DFT results

compound  symmetry  case  experiment  theory  remark  result
Cd4HgO5  C2/m, #12  (100) slab, 14.4 Å slab  -  DFT-r2SCAN  -  average nearest-neighbour interatomic distance 2.196 Å; film thickness (nucleus to nucleus) 13.42 Å; minimum nearest-neighbour distance 2.051 Å
Au2AgCuIn2  P-4m2, #115  neutral interstitial hydrogen atom (H_i), calculated in a cell of 24 atoms  -  DFT-HSE06  -  density of states within about 0.4 eV of the Fermi energy 0.313 states/eV per atom
CsK3Au2Sb2  Pm  neutral Au vacancy, 32-atom cell, from the pure elements  -  r²SCAN+rVV10  doubtful  E_form 1.22 eV
MgZr4Cu  P4/mmm, #123  -  -  DFT-HSE06  -  density of states within about 0.2 eV of the Fermi energy 0.579 states/eV per atom
HfCoGe  P4/nmm, #129  neutral cobalt-site vacancy (V_Co), 24-atom supercell, elemental reference states  -  r²SCAN-L  doubtful: it includes the strain energy of another functional's geometry  E_form 1.05 eV
Mn3Al8CdSi  P1, #1  closely spaced dopants  -  PBEsol+DMFT  -  max. long-lived d moment (PM state) 1.286 Bohr magnetons; highest instantaneous on-site magnetic moment of the d electrons 2.284 Bohr magnetons
HgZn5S3Se3  Pmm2, #25  arsenic-on-sulfur substitution (As_S) (site 2 of 3), substitution level 1/6  -  DFT-r2SCAN  -  calculated largest eigenvalue gap in the neighborhood of the Fermi level 1.244 eV; calculated HOMO-LUMO gap 0.000 eV
Ti2HgBr4  C2/m, #12  neutral mercury on the titanium site (Hg_Ti), calculated in a cell of 28 atoms  -  DFT-HSE06  doubtful: the k-mesh, or the interpolation on it, may be too coarse  calculated largest eigenvalue gap in the neighborhood of the Fermi level 1.426 eV; calculated HOMO-LUMO gap 1.426 eV; total spin moment per cell 2 Bohr magnetons; maximum local spin moment 1.122 Bohr magnetons
Nb3WMo2  Cmmm, #65  (100) slab, 6.8 Å slab  -  r²SCAN+SOC  doubtful: the cells may differ in a second way, such as a distortion that only some of them made, so their differences needn't come from the stated change  E_vac − EF 4.66 eV
ZnS  Cm  Co substituting for Zn (site 2 of 5), 1 in 15  undoped ZnS (β, F-43m): band gap = 3.6 eV (0 K)  DD-r²SCANH  -  calculated largest eigenvalue gap in the neighborhood of the Fermi level 3.794 eV; calculated HOMO-LUMO gap 3.794 eV; total spin moment per cell 3 Bohr magnetons; maximum local spin moment 2.617 Bohr magnetons
CaMgNi2In4  Amm2  Cd substituting for Ca, 1 in 4  -  DFT-r2SCAN  -  a 7.656 Å; cell length b 4.180 Å; c 9.981 Å; average distance from the dopant site to its 13 nearest neighbors 3.177 Å; lattice volume change on a per-atom basis -1.016 %
TiAu9  C2/m  (010) surface, 4.0 Å film  -  DFT-HSE06  doubtful  density of states within about 0.2 eV of the Fermi energy 0.312 states/eV per atom
RhCo4  I4/mmm, #139  -  -  DFT (LDA)  -  calculated E_gap 0.00 eV
Ga5Sb3Se3  Pmm2, #25  -  -  DFT-r2SCAN  -  formation energy per atom -0.41 eV atom⁻¹
Ta7Rh6  R-3m  -  -  PET-MAD-S 1.6 (machine-learned potential)  -  lowest optical phonon frequency at Γ (imaginary shown as negative) 70.10 cm⁻¹
Co2Cu2Al3  I4mm, #107  -  -  MGGAC  -  density of states within about 0.4 eV of the Fermi energy 0.423 states/eV per atom; degree of spin polarisation around EF -26.13 %; maximum local spin moment 1.213 Bohr magnetons
InAl4P4Sb  R3m, #160  neutral phosphorus-site vacancy (V_P) (site 4 of 4), 40-atom supercell, elemental reference states  -  DFT-PBEsol  doubtful  E_form 3.12 eV
NbV2  Fd-3m, #227  -  -  HISS+SOC  doubtful: the average over energy may be far from the value at the Fermi level itself, and can even change the other way  density of states within about 0.4 eV of the Fermi energy 0.997 states/eV per atom
Ba3MgTaNbO9  P3m1  neutral Ba interstitial, 30-atom cell, from the pure elements  -  AM05  doubtful: it includes the strain energy of another functional's geometry  E_form 7.15 eV
Hf4NiSi  P4/mcc, #124  -  -  r²SCAN+rVV10  -  density of states within about 0.4 eV of the Fermi energy 0.889 states/eV per atom
PdAg2  I4/mmm, #139  (001) slab, 11.8 Å slab  -  DFT-HSE06  doubtful  E_vac − EF 4.16 eV
PtPd5As  P4/mmm, #123  silicon-on-arsenic substitution (Si_As), substitution level 1/4  -  SOGGA  doubtful: it includes the strain energy of another functional's geometry  energy of substitution -1.08 eV
MnPdNi3  C2, #5  -  -  DFT-r2SCAN  -  magnetization M 1.25 Bohr magnetons per atom
Sr2HgAsSb  Cmc21  (110) surface, 8.8 Å film  -  DFT-HSE06  -  ionisation energy 3.14 eV
BaI4  P-1, #2  (100) slab, 23.0 Å slab  -  r²SCAN+D3(BJ)-ATM  -  ionisation energy 6.25 eV
ScCo4Al8  Immm, #71  lead-on-aluminum substitution (Pb_Al) (next to 5 Al, 4 Co and 1 Sc), substitution level 1/16  -  PET-OMAD-S (machine-learned potential)  -  energy of substitution 1.79 eV
Sn2SiGeO6  C2/m, #12  -  -  DFT (LDA)  doubtful: it includes the strain energy of another functional's geometry  formation energy per atom -1.95 eV atom⁻¹
ferric arsenate  Pmn21, #31  (100) slab, 11.6 Å slab  -  PBEsol+DMFT  not the ground state  max. long-lived d moment (PM state) 4.724 Bohr magnetons; highest instantaneous on-site magnetic moment of the d electrons 4.750 Bohr magnetons
Sr2MgZn  R3m, #160  -  -  DFT-HSE06  -  calculated E_gap 0.00 eV
RbK2Bi  P-6m2, #187  strontium-on-potassium substitution (Sr_K) (next to 3 Bi and 6 K), substitution level 1/12  -  SevenNet-l3i5 (machine-learned potential)  -  energy of substitution -0.52 eV
Sr2AlBiO6  I4/m  -  -  HISS  -  calculated Eg (direct) 3.360 eV
PtSi2  Pnnm, #58  gallium-on-silicon substitution (Ga_Si), substitution level 1/16  -  r²SCAN+SOC  doubtful: it includes the strain energy of another functional's geometry  energy of substitution 0.17 eV